Simulation summary

cubic titanium platinum silicide (TiPtSi) (space group #216), under biaxial strain of +2% in the (110) plane by DFT (LDA) → volume 16.6 Å³/atom